Computed values

1. reaction 2 Al(CH3)3(g) + 5 MoO2Cl2(g) → Mo(s) + 4 MoOCl2(g) + 2 AlCl(g) + 6 CO(g) + 9 H2(g): RPBE//rev-vdW-DF2 (remark: this method missed its lab check, putting depositions too far uphill) ΔE$_{elec}$ of reaction 18.79 eV, thermodynamic driving force as ΔG of reaction at 200 °C, each gas at 1 bar 7.89 eV, thermodynamic driving force as ΔG of reaction at 300 °C, each gas at 1 bar 6.02 eV, thermodynamic driving force as ΔG of reaction at 400 °C, each gas at 1 bar 4.13 eV
2. reaction IrCp(CO)2(g) + 11/8 O2(g) → Ir(s) + 3/4 CpH(g) + 5/4 CO2(g) + 2 CO(g) + 1/4 H2O(g): rev-vdW-DF2 (remark: this method missed its lab check, putting depositions too far uphill) ΔE$_{elec}$ of reaction -4.52 eV, thermodynamic driving force as ΔG of reaction at 200 °C, each gas at 1 bar -5.85 eV, thermodynamic driving force as ΔG of reaction at 300 °C, each gas at 1 bar -6.10 eV, thermodynamic driving force as ΔG of reaction at 400 °C, each gas at 1 bar -6.36 eV
3. reaction Rh(CH2CHCH2)(CO)2(g) + 1/2 CH3OH(g) → Rh(s) + CH3CHCH2(g) + 1/2 HCHO(g) + 2 CO(g): r²SCAN+rVV10//rev-vdW-DF2 (remark: this method missed its lab check, putting depositions too far uphill) ΔE$_{elec}$ of reaction 1.36 eV, thermodynamic driving force as ΔG of reaction at 200 °C, each gas at 1 bar -0.14 eV, thermodynamic driving force as ΔG of reaction at 300 °C, each gas at 1 bar -0.42 eV, thermodynamic driving force as ΔG of reaction at 400 °C, each gas at 1 bar -0.69 eV
4. the reaction RuO4(g) → Ru(s) + 2 O2(g): rev-vdW-DF2 (remark: this method missed its lab check, putting depositions too far uphill) ΔE$_{elec}$ of reaction 3.29 eV, thermodynamic driving force as ΔG of reaction at 200 °C, each gas at 1 bar 2.51 eV, thermodynamic driving force as ΔG of reaction at 300 °C, each gas at 1 bar 2.35 eV, thermodynamic driving force as ΔG of reaction at 400 °C, each gas at 1 bar 2.20 eV